{"compound": "MgPbO2", "space_group": "P4mm", "system": "sheet, 1 layer", "method": "DFT (LDA)", "remark": "doubtful", "electron affinity [eV]": 1.5}
{"compound": "Sr₃CaCd₄Br₁₆", "system": "two-dimensional (2D) nanosheet", "method": "DFT-PBE", "electron affinity [eV]": 4.2}
{"compound": "As4S3Se3", "space_group": "Cm", "system": "sheet, 2 layers", "method": "DFT (LDA)", "electron affinity [eV]": 4.7}
{"compound": "ordered GaTe₀.₅Se₀.₅", "space_group": "P3̄m1, trigonal", "system": "two-dimensional (2D) nanosheet, 3L", "method": "revPBE+D3(BJ)", "remark": "doubtful", "electron affinity [eV]": 3.8}
{"compound": "(001)-oriented ordered Ge₀.₅Si₀.₅O₂ surface", "space_group": "P2₁/c, monoclinic", "system": "9.4 Å slab", "method": "DFT-PBE", "electron affinity [eV]": 4.5}
{"compound": "Ga4TeSe3", "system": "sheet", "method": "DFT-PBEsol", "remark": "doubtful", "electron affinity [eV]": 4.0}
{"compound": "triarsenic acid", "space_group": "P1̄, triclinic", "system": "two-dimensional (2D) nanosheet, layer count 1", "method": "PBEsol+D3(BJ)", "electron affinity [eV]": 4.0}
{"compound": "(100)-oriented ordered Hf₀.₅Ti₀.₅O₂ surface", "space_group": "I4̄m2, tetragonal", "system": "7.8 Å slab", "method": "DFT-r2SCAN", "electron affinity [eV]": 3.7}
{"compound": "3R-MoSSe", "space_group": "R3m, rhombohedral", "system": "two-dimensional (2D) nanosheet, 3L", "method": "PBE+D3(BJ)", "remark": "doubtful", "electron affinity [eV]": 3.6}
{"compound": "(010)-oriented zirconium disulfide surface", "space_group": "P2₁/c, monoclinic", "system": "9.5 Å slab", "method": "vdW-DF-cx", "electron affinity [eV]": 3.2}
{"compound": "low cristobalite (silica)", "system": "(001) surface, 8.6 Å slab", "method": "HSEsol", "electron affinity [eV]": 3.7, "expt.": "SiO2 (amorphous): electron affinity = 0.9 eV (300 K, approximate)"}
{"compound": "(110)-oriented chalcopyrite zinc silicon arsenide surface", "system": "4.0 Å slab", "method": "DFT-PBE", "electron affinity [eV]": 4.2}